DFT results

DFT (PBEsol) gives TiMoSSe3 [#156] (remark: doubtful: it includes the strain energy of another functional's geometry) a formation enthalpy of -0.90 eV per atom. HSE06 hybrid DFT predicts that YAgZnAl2 [#107] has a formation enthalpy of -0.39 eV per atom. SevenNet-0 (machine-learned potential) predicts that InAl2NAs2 [#8] (remark: doubtful: it relaxed to a cell whose proportions differ from the given one's by over 8%) has a formation enthalpy of -0.38 eV per atom. r2SCAN+SOC predicts that Pt3Ag2 [P-3m1] has a formation enthalpy of -0.02 eV per atom. vdW-DF2 predicts that In2PbBr6 [#146] has a formation enthalpy of -1.03 eV per atom. PET-OMat-S (machine-learned potential) gives MgBe2P2 [#164] a formation enthalpy of -0.49 eV per atom. r2SCAN+rVV10 predicts that PbCdTe2 [#156] has a formation enthalpy of -0.39 eV per atom. DFT (PBEsol) predicts that BaB2PbO6 [#148] has a formation enthalpy of -2.19 eV per atom. MS1 predicts that Cd4Br5Cl3 [Pm] (remark: doubtful: it includes the strain energy of another functional's geometry) has a formation enthalpy of -0.99 eV per atom. HSE06 hybrid DFT predicts that Na2YKI5Br [P1] has a formation enthalpy of -1.67 eV per atom. DFT (PBEsol) predicts that HfNi2Si2 [#139] has a formation enthalpy of -0.83 eV per atom. MS0 gives LaOH [R-3m] a formation enthalpy of -2.43 eV per atom. DFT-LDA gives Cs2ZnCl2Br2 [#139] a formation enthalpy of -1.77 eV per atom. SCAN+rVV10 gives Ca4ZnAl [P4/mmm] a formation enthalpy of -0.17 eV per atom. r2SCAN meta-GGA predicts that YZn3N3 [#194] has a formation enthalpy of -0.63 eV per atom. SevenNet-l3i5+D3(BJ) (machine-learned potential) gives K2NaAuO [P4/mmm] a formation enthalpy of -0.83 eV per atom. r2SCAN+rVV10 gives Cs2TeBr3Cl3 [#8] a formation enthalpy of -1.53 eV per atom. r2SCAN+D3(BJ) gives AgCuSn [#187] a formation enthalpy of 0.21 eV per atom. MACE-MPA-0 (machine-learned potential) gives CsAgS [#187] a formation enthalpy of -0.63 eV per atom. DFT (PBEsol) predicts that Mo4GeC2Sb [#187] has a formation enthalpy of -0.08 eV per atom. SevenNet-l3i5 (machine-learned potential) gives CaLa2Te3 [P-3m1] a formation enthalpy of -1.60 eV per atom. MS-PBEl predicts that In3Ga2Al2As7 [#160] (remark: doubtful: it includes the strain energy of another functional's geometry) has a formation enthalpy of -0.33 eV per atom. DFT-LDA gives ZrSi2C3 [#25] (remark: doubtful: it includes the strain energy of another functional's geometry) a formation enthalpy of 0.00 eV per atom. r2SCAN meta-GGA gives BaSrS2O8 [P-3m1] a formation enthalpy of -2.38 eV per atom. r2SCAN meta-GGA gives CoAgNi4Ga2 [#139] a formation enthalpy of -0.09 eV per atom. HSE06 hybrid DFT predicts that Ag3In [P63/mmc] (remark: doubtful: it includes the strain energy of another functional's geometry) has a formation enthalpy of -0.07 eV per atom. r2SCAN meta-GGA predicts that YCoAl2 [#63] has a formation enthalpy of -0.51 eV per atom. r2SCAN meta-GGA predicts that CaMgSn2O6 [#44] has a formation enthalpy of -2.32 eV per atom. PET-OMAD-S+D3(BJ) (machine-learned potential) gives ZnInGaSeS2Te [#1] a formation enthalpy of -0.57 eV per atom. LAK predicts that Sc2Pd3Pt [#166] (remark: doubtful: it includes the strain energy of another functional's geometry) has a formation enthalpy of -0.66 eV per atom. PET-OMAD-S+D3(BJ) (machine-learned potential) gives ZnPSeS2 [#12] a formation enthalpy of -0.44 eV per atom. DFT (PBEsol) gives Ca2CuIn [#123] a formation enthalpy of -0.24 eV per atom.